Formula & Space group & System & Functional & Remark & Enthalpy of formation [eV per atom] & measured \\
\hline
MgLi2SnS4 & #121 & - & PBEsol+D3 & doubtful: it includes the strain energy of another functional's geometry & -1.14 & - \\
Na5PO4Te & P4/nmm & - & HSE06 & - & -1.90 & - \\
Mg2Be2ZnTe5 & #160 & - & r²SCAN & - & -0.34 & - \\
TaNi3 & #221 & - & WC & - & -0.22 & - \\
ordered Sn0.5Ge0.125Si0.375 & #38 & - & MACE-MPA-0 (machine-learned potential) & - & 0.11 & - \\
CuInOTe & #129 & - & r2SCAN+D4 & doubtful: it includes the strain energy of another functional's geometry & -0.72 & - \\
Ge7S6Te & #166 & - & PET-MAD-S 1.6 (machine-learned potential) & - & -0.13 & - \\
WVO4 & #109 & - & PBEsol & - & -2.22 & - \\
Zn3InAlSe6 & #146 & - & HSE06 & - & -0.85 & - \\
Rh2Pt7 & #69 & - & OFR2 & doubtful: it includes the strain energy of another functional's geometry & -0.01 & - \\
TaAu2 & #71 & - & r²SCAN & - & -0.05 & - \\
AuCu2Sn4 & #166 & - & PET-OMat-S (machine-learned potential) & - & -0.07 & - \\
Cs2MoBr5I & #107 & - & LDA & doubtful: it includes the strain energy of another functional's geometry & -1.63 & - \\
LiInPb2O6 & #162 & - & LAK & doubtful: it includes the strain energy of another functional's geometry & -1.38 & - \\
Y4RuNi3 & #139 & ordered, space group I4/mmm, 42% unlike pairs & r²SCAN & - & -0.34 & - \\
ordered GaAs0.4Sb0.6 & #119 & - & r2SCAN-L & doubtful: it includes the strain energy of another functional's geometry & -0.27 & - \\
Pb3SnSeSTe2 & #6 & ordered, space group Pm, 40% unlike pairs & r²SCAN & - & -0.50 & - \\
Rh2NiAl4 & #166 & - & PET-OMat-S (machine-learned potential) & - & -0.81 & - \\
CsTmS2 & #194 & - & PBEsol & - & -1.70 & - \\
Mg4RuCu3 & #123 & - & BEEF-vdW & - & -0.05 & - \\
CrFe2S4 & #2 & - & SevenNet-0 (machine-learned potential) & - & -0.52 & - \\
Sc2GeSe4 & #1 & ordered, space group P1, 50% unlike pairs & HSE06 & - & -1.41 & - \\
Ti2FeIr2PdZn2 & #115 & - & TM & doubtful: the cell isn't fully relaxed & -0.56 & - \\
La2MnAlSe6 & #225 & - & PBEsol & - & -1.05 & - \\
Au5In & #10 & - & BEEF-vdW & - & -0.07 & - \\
EuAu & #63 & - & r²SCAN & doubtful: it includes the strain energy of another functional's geometry & -0.89 & - \\
Zr2N2BrI & #25 & - & r2SCAN+D3(BJ) & - & -1.92 & - \\
Zr3GaN & #63 & - & OFR2 & doubtful: it includes the strain energy of another functional's geometry & -1.19 & - \\
Na2TeO4 & I4/mmm & - & HSE06 & doubtful: it includes the strain energy of another functional's geometry & -1.38 & Na2TeO4 (phase not stated): formation enthalpy = -313 kcal/mol (298 K) \\
La3Si2C2 & #139 & - & r²SCAN & - & -0.45 & - \\
Nb2C & P-3m1 & - & r2SCAN+D3(BJ)-ATM & - & -0.62 & Nb2C (phase not stated): formation enthalpy = -195 kJ/mol (298 K) \\
La4Ni8CuAgSb6 & I-42m & - & SevenNet-0 (machine-learned potential) & - & -0.62 & - \\